Task: estimate the vdW-DF result for orthorhombic FeYO₃ (space group Pnma).
Answer: density of electronic states g(E) within roughly 0.4 eV on either side of the Fermi level 0.601 states/eV per atom, DOS spin polarization near E_F -53.80 % and maximum atom-resolved spin moment 2.499 μ_B

Q: What does TASK give for a Cd dopant on an Ag site in ZnCuAgGeTe₄ (space group I4̄) (20% Cd doping)?
A: The density of electronic states g(E) within roughly 0.4 eV on either side of the Fermi level is 0.165 states/eV per atom.